PBEsol + Boltzmann transport predicts that B2 Co1 Mo2 [Immm, orthorhombic] (remark: the same calculation in r2SCAN missed its lab check) has an electron mean free path at 295 K, as ρλ over the phonon-limited resistivity (along a) of 5.46 nm, an electron mean free path at 295 K, as ρλ over the phonon-limited resistivity (along b) of 5.82 nm, an electron mean free path at 295 K, as ρλ over the phonon-limited resistivity (along c) of 5.59 nm, a current-weighted electron mean free path at 295 K (along a) of 5.80 nm, a current-weighted electron mean free path at 295 K (along b) of 6.33 nm and a current-weighted electron mean free path at 295 K (along c) of 5.99 nm.

RPBE + Boltzmann transport gives gamma-TiCu [P4/nmm, tetragonal] (remark: the same calculation in r2SCAN missed its lab check) an electron mean free path at 295 K, as ρλ over the phonon-limited resistivity (along a) of 5.92 nm, an electron mean free path at 295 K, as ρλ over the phonon-limited resistivity (along c) of 6.43 nm, a current-weighted electron mean free path at 295 K (along a) of 6.22 nm and a current-weighted electron mean free path at 295 K (along c) of 6.48 nm.

RPBE + Boltzmann transport predicts that NiAs-type NiBi (remark: the same calculation in r2SCAN missed its lab check) has an electron mean free path at 295 K, as ρλ over the phonon-limited resistivity (along a) of 8.26 nm, an electron mean free path at 295 K, as ρλ over the phonon-limited resistivity (along c) of 7.86 nm, a current-weighted electron mean free path at 295 K (along a) of 8.94 nm and a current-weighted electron mean free path at 295 K (along c) of 9.07 nm.

r2SCAN with spin–orbit coupling + Boltzmann transport predicts that SrAg5 [P6/mmm] (remark: the same calculation in r2SCAN missed its lab check) has an electron mean free path at 295 K, as ρλ over the phonon-limited resistivity (along a) of 14.7 nm, an electron mean free path at 295 K, as ρλ over the phonon-limited resistivity (along c) of 17.4 nm, a current-weighted electron mean free path at 295 K (along a) of 16.3 nm and a current-weighted electron mean free path at 295 K (along c) of 17.4 nm.

r2SCAN + Boltzmann transport gives Al2 Ca1 Zn2 [I4/mmm, tetragonal] (remark: this method missed its lab check) an electron mean free path at 295 K, as ρλ over the phonon-limited resistivity (along a) of 14.6 nm, an electron mean free path at 295 K, as ρλ over the phonon-limited resistivity (along c) of 12.0 nm, a current-weighted electron mean free path at 295 K (along a) of 15.8 nm and a current-weighted electron mean free path at 295 K (along c) of 12.6 nm.

r2SCAN + Boltzmann transport gives Au1 Cu1 Sn1 [I4/mmm, tetragonal] (remark: this method missed its lab check) an electron mean free path at 295 K, as ρλ over the phonon-limited resistivity (along a) of 10.2 nm, an electron mean free path at 295 K, as ρλ over the phonon-limited resistivity (along c) of 10.4 nm, a current-weighted electron mean free path at 295 K (along a) of 11.0 nm and a current-weighted electron mean free path at 295 K (along c) of 10.8 nm.

r2SCAN + Boltzmann transport predicts that B2 AuZn [Pm-3m, cubic] (remark: this method missed its lab check; the phonons aren't converged; the lattice has imaginary phonons at 295 K in one or more functionals) has an electron mean free path at 295 K, as ρλ over the phonon-limited resistivity of 7.91 nm and a current-weighted electron mean free path at 295 K of 9.27 nm.

PBEsol + Boltzmann transport predicts that Li1 Ni2 Si1 [Fm-3m, cubic] (remark: the same calculation in r2SCAN missed its lab check) has an electron mean free path at 295 K, as ρλ over the phonon-limited resistivity of 10.6 nm and a current-weighted electron mean free path at 295 K of 14.3 nm.

r2SCAN with spin–orbit coupling + Boltzmann transport predicts that Cu2 Si2 Y1 [I4/mmm, tetragonal] (remark: the same calculation in r2SCAN missed its lab check) has an electron mean free path at 295 K, as ρλ over the phonon-limited resistivity (along a) of 17.1 nm, an electron mean free path at 295 K, as ρλ over the phonon-limited resistivity (along c) of 14.6 nm, a current-weighted electron mean free path at 295 K (along a) of 18.2 nm and a current-weighted electron mean free path at 295 K (along c) of 15.3 nm.

PBEsol + Boltzmann transport gives Co2 Si2 Zr1 [I4/mmm, tetragonal] (remark: the same calculation in r2SCAN missed its lab check) an electron mean free path at 295 K, as ρλ over the phonon-limited resistivity (along a) of 9.30 nm, an electron mean free path at 295 K, as ρλ over the phonon-limited resistivity (along c) of 11.3 nm, a current-weighted electron mean free path at 295 K (along a) of 10.6 nm and a current-weighted electron mean free path at 295 K (along c) of 11.7 nm.

RPBE + Boltzmann transport predicts that Ag2 Al1 Li1 [Fm-3m, cubic] (remark: the same calculation in r2SCAN missed its lab check) has an electron mean free path at 295 K, as ρλ over the phonon-limited resistivity of 17.1 nm and a current-weighted electron mean free path at 295 K of 17.8 nm.

r2SCAN with spin–orbit coupling + Boltzmann transport predicts that Ca1 Ge2 Rh2 [I4/mmm, tetragonal] (remark: the same calculation in r2SCAN missed its lab check) has an electron mean free path at 295 K, as ρλ over the phonon-limited resistivity (along a) of 12.8 nm, an electron mean free path at 295 K, as ρλ over the phonon-limited resistivity (along c) of 16.1 nm, a current-weighted electron mean free path at 295 K (along a) of 13.8 nm and a current-weighted electron mean free path at 295 K (along c) of 16.4 nm.